First-principles data

When Cu1 Lu1 O3 (Pbcm, no. 57) (applied [010]–[001] shear of +2.25%) is calculated with sX-LDA, the computed energy band gap is 2.53 eV.
We ran PBEsol on Li2 Na2 O4 Rh1 (C2/m, no. 12) and found that its cell volume per atom is 11.0 Å^3/atom.
When Ba4 Cu1 Mn1 Si6 (Fmm2, no. 42) is calculated with r²SCAN (remark: not the ground state), the ΔHf is -0.45 eV/atom.
When Cd1 Mn3 Se2 Te2 (R3m, no. 160) (P = 0.5 GPa) is calculated with LDA (remark: not the ground state), the electronic density of states near the Fermi level (within about 0.2 eV) is 0.377 states/eV per atom, the spin polarization P close to the Fermi level is -74.84 % and the maximum local spin moment is 4.751 Bohr magnetons.
When Ge4 O5 Sn1 (I4, no. 79) is calculated with vdW-DF-cx (remark: doubtful), the hole eff. mass (directional harmonic avg.) is 1.621 m₀.
When Ga4 Nb3 Ti1 (Pmm2, no. 25) is calculated with r²SCAN, the cell volume per atom is 16.4 Å^3/atom.
We ran rev-vdW-DF2 on S3 Sn2 Te1 (P3m1, no. 156) (uniaxial [1-100] strain of +3%) and found that its electronic density of states near the Fermi level (within about 0.2 eV) is 0.258 states/eV per atom, its strain energy is 3.900 meV/atom and its uniaxial stress (tension positive) is 1.658 GPa.
When Cs2La2TeSe3 (P3m1) (+1% biaxial strain in the (11-20) plane) is calculated with PBE0, the computed energy band gap is 3.00 eV.
When Co2 Cu1 O4 Pt1 (P2/c, no. 13) (P = 2 GPa) is calculated with MACE-MPA-0 (machine-learned potential), the cell volume per atom is 10.5 Å^3/atom.
We ran HSEsol on TiSOCl6 (P-1) (-3% biaxial strain in the (001) plane, other dimensions held) and found that its computed energy band gap is 3.52 eV.
We ran M05-2X on In2CaF4 (I4/mmm) and found that its threshold energy for strong absorption (10 per micrometer) is 4.905 eV, its R at 589 nm is 12.20 %, its refractive index at a wavelength of 589 nm is 2.074, its k (589 nm) is 0.000, its refractive index at a wavelength of 193 nm is 1.589 and its k (193 nm) is 1.115.
When Ag5 Mg4 Zr1 (P4/mmm, no. 123) is calculated with WC, the R at 589 nm is 69.69 %, the refractive index at a wavelength of 589 nm is 1.688, the k (589 nm) is 3.879, the refractive index at a wavelength of 193 nm is 0.851 and the k (193 nm) is 1.356.